Computed values

According to r2SCAN+rVV10, monoclinic As$_{2}$TeS$_{2}$ (space group C2/m) has a binding energy of chains of 354 meV/Å and a free chain's energy above the lowest solid of 474 meV/Å.